DFT results

According to LC-ωPBE, a Si dangling bond (backed by two O and one Si) near the interface of SiO2 on Si(111) (1.4 Å into the amorphous SiO2 from interface 1, total charge 0, reaction: Si• + NH3 → Si-NH2 + H) (remark: one path at one site in one model; the released atom ends up bonded, not free; an end point may not be fully relaxed; more than one step, with one saddle converged; not checked against measurements) has a forward energy barrier of 0.21 eV.
At the HSE level, near-interface V_O for SiO₂ on the polar c-plane faces of 4H-SiC (0.4 Å into the amorphous SiO2 from interface 2, the C face, (000-1), of 4H-SiC against SiO2, total charge 0, reaction: Si-C + H2O → Si-OH + H-C) (remark: one path at one site in one model; not checked against measurements) shows a forward energy barrier of 0.19 eV, a reverse barrier of 3.04 eV and a reaction energy, ΔE of -2.85 eV.
According to RPBE, regular Si-O bond near the a-SiO₂/a-InGaZnO₄ interface (0.1 Å into the amorphous InGaZnO4 from interface 2, total charge 0, reaction: Si-O + HF → Si-F + H-O) (remark: one path at one site in one model; may include a change elsewhere in the stack; not checked against measurements) has a forward energy barrier of 1.24 eV, a reverse barrier of 1.03 eV and a reaction energy, ΔE of 0.21 eV.
According to HISS, an unsaturated bond on a Si atom bonded to three N atoms, close to the interface of Si₃N₄ on the polar faces of GaN (5.1 Å into the amorphous Si3N4 from interface 2, the N face, (000-1), of GaN against Si3N4, total charge 0, reaction: Si-H + H′2 → Si-H′ + HH′) (remark: one path at one site in one model; a route with other bond changes is lower; not checked against measurements) has a forward energy barrier of 3.02 eV and a reverse barrier of 3.02 eV.
According to HSE, a Si dangling bond (backed by two Si and one Ge, a centre of the Pb family) near the interface of SiO2 on Si0.75Ge0.25(001) strained to Si (0.9 Å into the Si0.75Ge0.25 from interface 1, total charge 0, reaction: Si• + HF → Si-F + H) (remark: one path at one site in one model; the released atom ends up bonded, not free; not checked against measurements) has a forward energy barrier of 1.50 eV.
At the RPBE level, threefold-coordinated Si atom bonded to two Si and one O, close to the interface of HfO₂/SiO₂ on Si(001) (0.6 Å into the Si from interface 1, the upper (001) face of Si against SiO2, total charge 0, reaction: Si-F + H2O → Si-OH + HF) (remark: one path at one site in one model; not checked against measurements) shows a forward energy barrier of 1.08 eV, a reverse barrier of 2.90 eV and a reaction energy, ΔE of -1.82 eV.